DFT results

## LaGeNO2 [Imma]
MACE-MPA-0 (machine-learned potential) results
formation energy per atom: -1.91 eV/atom

## TlSe-type InKS2
r²SCAN+rVV10 results
remark: doubtful: it includes the strain energy of another functional's geometry
formation energy per atom: -1.19 eV/atom